At the PBEsol level, a (010) slab of W2CoNi (C2/m) (6.9 Å thick film) (remark: doubtful) shows a ⟨dNN⟩ of 2.457 Å, a slab thickness between the outermost nuclei of 5.343 Å and a min. internuclear distance of 2.387 Å.
At the r2SCAN+rVV10 level, a (110) slab of ScNi2Ga (Fm-3m) (4.2 Å thick film) shows a calculated bandgap energy of 0.00 eV.
At the r2SCAN level, the (11-20) surface of BaAuSn (P63/mmc) (4.7 Å film) shows a ⟨dNN⟩ of 2.911 Å, a slab thickness between the outermost nuclei of 3.336 Å and a min. internuclear distance of 2.682 Å.
At the r2SCAN+rVV10 level, Ge6SSeTe4 (P3m1) shows an a of 4.067 Å and a unit cell dimension c of 21.29 Å.